First-principles data

Mo(100) surface carrying 7.6 adsorbed hydrogen atoms per nm², with no termination before adsorption, 0.79 nm² cell; r2SCAN+rVV10 (remark: from a provisional projection; r2SCAN+rVV10's magnetism here may be an artefact); pre-modification mean ICOHP of the Mo-Mo back bonds that survive, at surface Mo that becomes bonded to 1 added H: -2.18 eV; final-state average ICOHP of the unbroken back bonds to Mo of surface Mo atoms having 1 added H neighbours: -1.93 eV